Simulation summary

crystal & symmetry & functional & energy of formation [eV per atom] \\
\hline
HgGa₂Br₈ & C2/c, No. 15 & r2SCAN+rVV10 & -0.8 \\
PtAu₇ & Fm3̄m, No. 225 & DFT (r2SCAN) & 0.0 \\
V₆Rh₅Pt & Immm, No. 71 & DFT (r2SCAN) & -0.5 \\
FrMnF₄ & P4/n, No. 85 & r2SCAN+U & -2.9 \\
Y₂Fe₃B₆ & Cmmm, No. 65 & DFT (r2SCAN) & -0.5 \\
Zr₃ZnS & Cmcm, No. 63 & DFT (r2SCAN) & -0.9 \\
Y₆Ni₂Rh & Immm, No. 71 & DFT (r2SCAN) & -0.4 \\
TbAuSn & P6₃mc, No. 186 & DFT (r2SCAN) & -0.9 \\
Ba₈Pt₂Au₃ & C2/m, No. 12 & DFT (r2SCAN) & -0.7 \\
NaPbTaO₅ & C2/c, No. 15 & DFT (r2SCAN) & -2.0 \\
Ru2PdZn9 & P4/mmm & DFT (r2SCAN) & -0.2 \\
Fe3Co5 & P4/mmm & DFT (r2SCAN) & -0.1 \\
Tl₃AgMn₂Cl₉ & P3̄m1, No. 164 & r2SCAN+U+rVV10 & -1.3 \\
Nb₄InAlC₂ & P6̄m2, No. 187 & DFT (r2SCAN) & -0.6 \\
CsSrMnBr₅ & C2/c, No. 15 & r2SCAN+U+rVV10 & -1.8 \\
Sr2NiHfO6 & Fm-3m & r2SCAN+U & -2.7 \\
YNb₂O₆ & C2/m, No. 12 & DFT (r2SCAN) & -3.1 \\
CmIr₂ & Fd3̄m, No. 227 & DFT (r2SCAN) & -0.8 \\
RbGe₂Br₅ & Cmcm, No. 63 & r2SCAN+rVV10 & -0.9 \\
Sr₄Ta₂O₉ & P3̄c1, No. 165 & DFT (r2SCAN) & -3.2 \\
NiIrO4 & P2/c & r2SCAN+U & -1.0 \\
NdNi₉Si₂ & I4₁/amd, No. 141 & DFT (r2SCAN) & -0.4 \\
Ba₂BiFeO₅ & Cmc2₁, No. 36 & r2SCAN+U & -2.2 \\
GaPSe₂S₂ & C2, No. 5 & r2SCAN+rVV10 & -0.4 \\